According to TASK, the Cu interstitial near the SiO₂/Si(001) interface (model 2) (2.7 Å into the Si from interface 1, bonded to 1 O + 6 Si at charge +1, bonded to 1 O + 1 Si at charge -1) (remark: one site in one model; includes a wider rearrangement of the stack; its depth differs with its charge) has an energy of the +1/-1 charge transition level above the valence-band maximum of silicon of 0.77 eV.
At the TASK level, an O vacancy near the interface of HfO₂ on SiO₂ on Si(001) (0.9 Å deep in a-HfO₂, measured from interface 3, the 2nd SiO₂/HfO₂ interface, coordinated by 2 Hf and 1 Si) (remark: one site in one model; includes a wider rearrangement of the stack; its rebonding leaves an atom further out short of a bond; not converged with the cell's size; a lower structure may be missing; the same calculation in HSE06 missed its lab check) shows an energy of the +2/0 charge transition level above the valence-band maximum of silicon of 0.66 eV.